Computed values

With HSE06+D3(BJ), we obtain for Nb2PdSe2S4 [C2/m] a theoretical VBM–CBM gap of 0.00 eV.